DFT results

formula	functional	Hirshfeld charge of Pt in the first reactant [e]	Cl-Cl bond length (reacting bond, second reactant) [Å]	Mayer bond order (MBO) of the second reactant's reacting Cl–Cl bond	Hirshfeld stockholder charge on the Cl atom where the second reactant reacts [e]
the gas-phase oxidative addition PtCl2(CO)2 + Cl2 → PtCl4(CO)2	ωB97X-D3(BJ)	0.33	1.98	1.10	0